Simulation summary

r²SCAN+rVV10 shifted to the HSE06 gap predicts that As2TeSe2 (space group C2/m) has a n(589 nm) at 37° from the a axis of 4.50, a n (λ = 589 nm, E at 42° to c) of 5.50 and a refractive index along the b axis at 589 nm of 6.02.
r²SCAN+rVV10 shifted to the HSE06 gap predicts that cesium potassium hydride (CsK$_{3}$H$_{4}$) (space group I4/mmm) has an index of refraction at 589 nm for light polarized perpendicular to the c-axis of 1.68 and a c-axis refractive index at 589 nm of 1.67.
r²SCAN shifted to the HSE06 gap + SOC predicts that cesium bismuth cadmium telluride (CsBiCdTe$_{3}$) (space group Cmcm) has a n (E ∥ a, λ = 589 nm) of 4.21, a refractive index along the b axis at 589 nm of 3.67 and a c-axis refractive index at 589 nm of 3.05.
r²SCAN shifted to the HSE06 gap predicts that ThV2O7·2H2O (space group P-1) has a n (λ = 589 nm, E at 37° to c) of 1.92, a refractive index n at 51° from [010] (λ = 589 nm) of 1.96 and a n(589 nm) at 15° from the a axis of 2.03.
r²SCAN shifted to the HSE06 gap gives KAmHfZrO$_{6}$ (space group Cm) a n(589 nm) at 62° from the a axis of 1.97, a refractive index along the b axis at 589 nm of 1.98 and a n (λ = 589 nm, E at 27° to c) of 2.03.
r²SCAN+rVV10 shifted to the HSE06 gap gives potassium bismuth neptunium sulfide (K$_{2}$BiNpS$_{4}$) (space group P2/m) an index of refraction at 589 nm for light polarized perpendicular to the ab-plane of 2.49, a n (E ∥ a, λ = 589 nm) of 2.71 and a refractive index along the b axis at 589 nm of 2.95.
r²SCAN shifted to the HSE06 gap predicts that francium lead mercury fluoride (Fr$_{3}$PbHg$_{2}$F$_{9}$) (space group P$\bar{3}$m1) has an index of refraction at 589 nm for light polarized perpendicular to the c-axis of 1.78 and a c-axis refractive index at 589 nm of 1.79.
r²SCAN+rVV10 shifted to the HSE06 gap gives Cm$_{2}$Br$_{3}$ (space group C2/m) a n (λ = 589 nm, E at 11° to c) of 2.45, a refractive index along the b axis at 589 nm of 2.74 and a n(589 nm) at 39° from the a axis of 2.72.